Computed values

Compound  Symmetry  Case  Functional  Result
tetragonal LaNbO₄  -  -  GGA-PBE  shear modulus 31 GPa; modulus of elasticity 84 GPa
TiCuGe  P6₃/mmc  -  r²SCAN  atomic volume 14.2 A^3/atom
Li₂SiS₃  Cmc2₁  ion: Li, by: vacancy, directions: 1  r2SCAN (on a learned potential's structures, which DFT didn't relax again where its forces were small, with any size correction from that potential's own relaxations)  E_m(V_Li) 0.22 eV
La2ScMoO6  P21/c  -  r²SCAN  crystallographic density D_x 6.44 g/cm3; formation energy with respect to competing phases 39 meV/atom; cohesive energy E_c 6.78 eV atom⁻¹
NpMn₂Si₂  Immm  -  r²SCAN  energy released on N₂ uptake 3.91 eV per molecule; gravimetric N₂ uptake in the first step 7.2 %
Y(OH)F₂·H₂O  Pnma  -  r2SCAN+rVV10  atomic volume 8.9 A^3/atom
NaCuMn₂O₆  Cmcm  -  r2SCAN+rVV10  B_0 76 GPa
Li₄Cr₂TcO₇  P1̄  -  r2SCAN+rVV10  largest local moment 2.31 Bohr magnetons; J_s 0.00 T; FM stabilisation energy against the most favourable competing order -107 meV per magnetic atom